Crystal  Symmetry  Case  Theory  Result  experimental value
WZ AlAs  -  (0001) in-plane biaxial strain of -3%  GW (G0W0@LDA)  calculated smallest direct gap 2.659 eV  unstrained AlAs (cubic, F-43m): smallest direct gap 2.95 eV
Ga3N2As  I-4m2, no. 119  -  DFT-PBEsol  energy of formation -0.25 eV per atom  -